Crystal & Space group & System & Method & Remark & Result \\
\hline
bare hexagonal La2O3(0001) & - & O atom (in C5H7O2; bonded to C, and to 3 La of the surface) of reacted acetylacetone (enol) (split into C5H7O2 (on La) and H (on O)), coverage 0.83 per nm² & HSE06 ΔSCF on r2SCAN+rVV10 geometries & not checked against measurements; other products may be lower; a little less sure, as it converged slowly & ΔBE(O 1s) relative to gas-phase acacH (O bonded to C) -1.08 eV \\
quartz-type germanium dioxide & - & Mg dopant on a Ge site (Mg$_{Ge}$), magnetic moment 4 μB in charge state +2 and 3 μB in charge state +1, metastable configuration in charge states +2 and +1 & r2SCAN meta-GGA & the same atoms are lower as another defect; one charge would lose its carrier to a band; from an extrapolated curve; such barriers missed their lab check, and real ones can be far lower & Marcus barrier for hole capture in charge state +1 0.42 eV \\
additional gold atom in the amorphous Zr$_{41}$Si$_{11}$N$_{48}$ matrix & - & largest interstitial voids as initial sites, relaxed, arithmetic mean over sites & r2SCAN meta-GGA & a learned potential made the glass & atoms-in-molecules (AIM) charge on Au in its relaxed site -0.93 e; volume of the Bader basin of Au at its resting site 24.7 Å^3; magnetic moment of Au at its equilibrium site 0 Bohr magnetons; first-neighbour distance of the Au atom at its local energy minimum 2.48 Å \\
amorphous Si$_{3}$N$_{4}$ slab bearing 4.3 NH$_{2}$ and 4.3 NH per square nanometer of surface & - & band of the scissor of NH2 bonded to Si (3 modes per cell) at the reacting site before the step N-H* + Hf(NMe2)4 → N-Hf(NMe2)3* + HNMe2, 1.2 nm² supercell & r2SCAN+rVV10 & such values missed their lab check in r2SCAN+rVV10; one small patch, and a learned potential made the glass & harmonic freq. (intensity-weighted avg.) 1542 cm⁻¹; harmonic vibrational frequency upon H-to-D isotopic substitution 1159 cm⁻¹ \\
hydroxylated wurtzite ZnO(10$\bar{1}$0) with 3.0 terminal OH, 3.0 bridging OH and 3.0 H$_{2}$O per nm² & - & Ta atom (in C8H24N4Ta; bonded to 4 N, and to O of the surface) of the adsorbed product of the step O-H* + Ta(NMe2)5 → O-Ta(NMe2)4* + HNMe2, areal coverage of 0.75 per square nanometer & HSE06 ΔSCF on r2SCAN+rVV10 geometries & its lab check passed, but had no case like this; its calibration, in a metal, may not carry over; the product may have lower forms; less sure for a transition metal in a compound & Ta 4f7/2 binding energy (referenced to the vacuum level of the adsorbate-free surface, calibrated to one measured line) 29.04 eV \\
gaseous Hf(NHMe)(NMe2)3 & - & name: tris(dimethylamido)(methylamido)hafnium & binary-encounter-Bethe (BEB) theory on Hartree-Fock orbitals with an ωB97M-V threshold & not checked against measurements & total cross section for ionization by electron impact at 8 eV 0.100 Å²; total cross section for ionization by electron impact at 10 eV 0.808 Å²; total cross section for ionization by electron impact at 12 eV 2.06 Å²; total cross section for ionization by electron impact at 15 eV 4.77 Å²; total cross section for ionization by electron impact at 20 eV 11.5 Å²; total cross section for ionization by electron impact at 30 eV 21.8 Å² \\
acetic acid adsorbed on Ge(111), with one Cl on each top Ge atom & - & molecularly adsorbed at 0.80 per nm² & r2SCAN+rVV10 & - & surface deformation energy 0.00 eV; deformation energy of the adsorbate 0.00 eV; interaction energy of the deformed adsorbate and surface -0.25 eV; nonlocal vdW term of the adsorption energy -0.15 eV \\
surface reaction cyclo[CH(SiH)CHCHCHCH]* -> cyclo[CH(Si)CHCHCHCH]* + H* on the (110) face of tetragonal MoSi$_{2}$, Mo/Si-terminated & - & - & optB88-vdW//rev-vdW-DF2 & not checked against measurements & reaction energy E$_{rxn}$, non-interacting separate adsorbates 0.31 eV \\
a-GaZnO (Ga:Zn = 1:1) & - & Ga atom (with a share of the trapped electrons; neighbours O at 1.83, 1.99 and 1.99 Å; nearest metal Zn at 2.52 Å; 3.05 Å from the defect) at interstitial H (charge -1; as a hydroxyl; nearest metals Zn at 2.3 Å, Zn at 2.5 Å, Zn at 2.6 Å, Zn at 2.6 Å and Ga at 2.8 Å) & LAK on r2SCAN geometries & such values missed their lab check; a learned potential made the glass; metals trap two of the electrons & gallium-71 quadrupolar coupling C_Q -27.2 MHz; asymmetry parameter η of the electric field gradient tensor 0.38 \\
adsorbate-free Ir(111) surface & - & ordered monolayer of the amine C6H7N (R-NH2 → RNH2*, R = phenyl), molecular coverage 5.24 nm⁻², 2 per periodic cell & optB88-vdW on rev-vdW-DF2 geometries & not checked against measurements; a thicker slab probably binds a little more strongly; not every molecule is bonded to the surface & SAM formation energy per molecule vs the unfunctionalized surface and gas-phase precursor (negative if exothermic) -1.14 eV \\
HfO2 & Pca21 & C on O's site next to Sr on Hf's site, in its lowest form at each charge & HSE06 hybrid DFT & not checked against measurements & defect relaxation volume for q = 0 14.1 Å^3; dE_f/dε for biaxial strain in the (001) plane, tension positive, q = 0 -162 meV/%; dE_f/dε (uniaxial stress ∥ [100], tensile ε > 0, q = 0) -38 meV/% \\
hydroxylated α-Al2O3(0001), with 15.3 bridging OH per nm² & - & reaction OH* + H2O2 → OOH* + H2O (surface group's replacement), 1.37 nm² cell & r2SCAN+rVV10 & the product isn't quite the equation's & Al–O interatomic distance for the new bond in the product structure 1.75 Å \\
aqueous conversion of [Fe(C2H5O7P2)(H2O)4]⁻ (octahedral, quintet, ligand bound by 2 phosphoryl O, protonated at alcohol O and phosphoryl O) to [Fe(C2H5O7P2)(H2O)5]⁻ (octahedral, quintet, ligand bound by 1 phosphoryl O, protonated at alcohol O and phosphoryl O) & - & balanced by liquid water; ligand, in any protonation state: 1-hydroxyethane-1,1-diphosphonate & PBE0-D3(BJ)/SMD//B3LYP-D4 with no outer waters & not checked against measurements & change in standard Gibbs free energy at 25 °C 10.2 kJ/mol \\
rhombohedral lanthanum aluminate & R$\bar{3}$c & La vacancy defect (v$_{La}$), spin magnetic moments of 4 and 3 μB in charge states +1 and 0, respectively & DD-r2SCAN + one-dimensional multiphonon theory with HSE06 coupling & the spin is unsure; a real capture probably passes through an excited state; the carrier changes its orbital on the way; from an extrapolated curve; such values missed their lab check badly, and real capture can be far faster & direct multiphonon-emission cross section for valence-band hole capture at room temperature, q = 0 1.9e-15 cm² \\
zinc-blende GaP & F-43m & N on P's site next to a vacancy of Ga, charge -3, C3v symmetry, local vibrational mode: the highest of 2, 2-fold degenerate & RPBE at r2SCAN's lattice & - & harmonic vibrational frequency (64-site supercell, single k-point) 614 cm⁻¹ \\
Al$_{3}$Hf & I4/mmm & freestanding (001) thin film (t = 1.99 nm), tI8 D0₂₂ lattice, 9 layers thick, both surfaces Al-terminated & RPBE on rescaled r2SCAN geometries & not checked against measurements & energy per atom relative to the bulk crystal at 0 K (excess atoms referenced to Al metal) 0.127 eV/atom; excess energy per unit nominal surface area at 0 K with metallic aluminum as the reference for surplus atoms 1.16 J m⁻² \\
wurtzite-phase ZnO(0001) film with top and bottom MoSi$_{2}$(110) electrodes shorted together & - & 8-cation-plane film, tetragonal MoSi$_{2}$ coherently strained to the film, abrupt interfaces, single domain & r2SCAN+rVV10 & the same calculation in HSE06 missed its lab check; the electrode is strained by up to 5.6%; carriers spilled into the film in r2SCAN+rVV10, so barriers and fields reflect a pinned band edge, not the interface & n-type SBH (polarization away from the interface) -0.76 eV; conduction-band offset from the electrode Fermi level (P toward the interface) 0.16 eV; Schottky barrier for holes Φ$_{Bp}$ (P away from the contact) 1.94 eV; hole Schottky barrier height with polarization pointing toward the interface 1.03 eV \\
the transition state of the gas-phase addition W((CH3)3CN)2(N(CH3)2)2 + SiH2Cl2 → W(SiH2ClNC(CH3)3)((CH3)3CN)(N(CH3)2)2Cl & - & singlet path & ωB97X-D3(BJ) & - & abs(ν$_{imag}$) 69 cm⁻¹; overall charge on the first reactant's atoms by Hirshfeld (stockholder) partitioning 0.46 e \\
Al$_{2}$O$_{3}$ film on the Al$_{0.25}$Ga$_{0.75}$N(0001) substrate & - & O atom (bonded to 3 Al at 1.71 to 1.83 Å; 4.4 Å from the defect's centre; 5.0 Å into the amorphous Al2O3 from the interface at the Ga face (0001) of Al0.25Ga0.75N) at an O vacancy (charge +2; 3.6 Å into the amorphous Al2O3 from the interface at the Ga face (0001) of Al0.25Ga0.75N) in a stack & HSE06 hybrid DFT & one small model of the interface; the glass has partly ordered; includes a wider rearrangement of the stack & ground-state O partial charge from intrinsic atomic orbitals -0.92 e \\
otherwise Cl-covered Si(001)-2×1 & - & reaction B(CH3)3(g) → B(CH3)2* + CH3* (dissociative adsorption) at the two atoms of one dimer (bare Si and bare Si), 2.36 nm² cell & rev-vdW-DF2//r2SCAN+rVV10 & not checked against measurements & reactant adsorption energy (negative if bound) -0.40 eV; reaction energy relative to the separated reactants -2.09 eV \\
carbon on the silicon site near the interface of nitrided SiO$_{2}$ on 4H-SiC(11$\bar{2}$0) & - & 2.3 Å deep in the 4H-SiC at interface 1, bonded to 3 C atoms and 1 N atoms & HISS & one site in one model; the same calculation in HSE06 missed its lab check & ε(+1/0) − E$_{VBM}$, 4H-SiC 0.02 eV \\
shorted metal-ferroelectric-metal structure of Pca2_1 HfO$_{2}$(001) with Mo(110) as top and bottom electrodes & - & 8 cation planes thick, bcc Mo strained to fit the film, abrupt single-domain model, polarization counted from cubic fluorite, with 1/2 O removed for each outermost cation at its top interface, polarized away from the top interface, planes counted from the interface that the polarization points away from & r2SCAN+rVV10 & not checked against measurements & plane-resolved DOS at E = E$_{F}$ in cation plane no. 7 0.0079 per eV per cation; plane-resolved DOS at E = E$_{F}$ in cation plane no. 8 0.20 per eV per cation \\
the reaction SiI3N(CH3)2* → SiI2N(CH3)2* + I* on Si-terminated ZrSi2(021) (axes c < a < b) & - & - & RPBE//rev-vdW-DF2 & - & E$_{TS}$ relative to the gas-phase reactant 0.55 eV \\
Mn5 cluster on Ti(0001) & - & most stable cluster geometry obtained, surface reaction not included & RPBE & the same calculation in r2SCAN+rVV10 missed its lab check; a larger cell may hold a lower, longer shape; the slab's magnetism may be an artefact & energy gain per atom on clustering of isolated adatoms (positive if clustering is favourable) 0.16 eV; per-atom atomization energy of the supported cluster, to free atoms and the bare surface 2.95 eV \\